{"compound": "HfSn2SiO8", "space_group": "Immm, No. 71", "method": "WC", "directionally averaged hole effective mass (harmonic mean) [m_0]": 1.637}
{"compound": "HgZn4Te5", "space_group": "Imm2", "method": "PBEsol", "directionally averaged hole effective mass (harmonic mean) [m_0]": 0.151, "Hill shear modulus [GPa]": 21.68, "Young's modulus (Voigt–Reuss–Hill average) [GPa]": 56.58, "isotropic Poisson ratio (VRH)": 0.305, "polycrystalline P-wave velocity [km s⁻¹]": 3.507}
{"compound": "Sn2SiTeSe2S", "space_group": "Cm, No. 8", "method": "r²SCAN", "directionally averaged hole effective mass (harmonic mean) [m_0]": 0.295}
{"compound": "Th2NAsO", "space_group": "P2/m, No. 10", "method": "HSE06", "directionally averaged hole effective mass (harmonic mean) [m_0]": 0.611}
{"compound": "LaMnSbO6", "space_group": "P312, No. 149", "method": "TASK", "directionally averaged hole effective mass (harmonic mean) [m_0]": 2.712, "maximum spin magnetic moment on a single atom [μB]": 3.071}
{"compound": "CsClF2", "space_group": "C2/m, No. 12", "method": "TASK", "remark": "doubtful", "directionally averaged hole effective mass (harmonic mean) [m_0]": 6.723}
{"compound": "NaLiMgTe2", "space_group": "Cm, No. 8", "method": "LDA", "directionally averaged hole effective mass (harmonic mean) [m_0]": 0.598}
{"compound": "Cs2GeF2Cl4", "space_group": "I4/mmm, No. 139", "method": "r²SCAN+SOC", "remark": "doubtful", "directionally averaged hole effective mass (harmonic mean) [m_0]": 1.968}
{"compound": "Cs4SrCaMg2Bi4", "space_group": "I-42m, No. 121", "method": "HSEsol", "directionally averaged hole effective mass (harmonic mean) [m_0]": 0.704}
{"compound": "Cu2ZnBr4", "space_group": "P-42m", "method": "BLYP", "directionally averaged hole effective mass (harmonic mean) [m_0]": 1.331, "Hill shear modulus [GPa]": 9.42, "Young's modulus (Voigt–Reuss–Hill average) [GPa]": 25.08, "elastic stiffness coefficient c11 [GPa]": 31.87, "elastic stiffness coefficient c12 [GPa]": 19.05, "elastic stiffness coefficient c13 [GPa]": 22.45}
{"compound": "MgGaAlSe2Te2", "space_group": "C2, No. 5", "method": "r²SCAN", "remark": "doubtful", "directionally averaged hole effective mass (harmonic mean) [m_0]": 0.423}
{"compound": "SrCrMn2F8", "space_group": "Cmmm, No. 65", "method": "HSE06", "remark": "not the ground state; doubtful", "directionally averaged hole effective mass (harmonic mean) [m_0]": 3.311}
{"compound": "ScInS3", "space_group": "Cmc2_1, No. 36", "system": "two-dimensional crystal, layer count 2", "method": "r²SCAN+rVV10", "directionally averaged hole effective mass (harmonic mean) [m_0]": 1.242}
{"compound": "Cu4MoW3O14", "space_group": "P1, No. 1", "method": "r²SCAN", "remark": "doubtful", "directionally averaged hole effective mass (harmonic mean) [m_0]": 2.081}
{"compound": "CsMgKTe2", "space_group": "C2/m, No. 12", "method": "EV93", "remark": "doubtful", "directionally averaged hole effective mass (harmonic mean) [m_0]": 1.496}
{"compound": "La2GeI2", "space_group": "P-3m1", "system": "sheet, 1 layer", "method": "rVV10", "remark": "doubtful", "directionally averaged hole effective mass (harmonic mean) [m_0]": 0.318}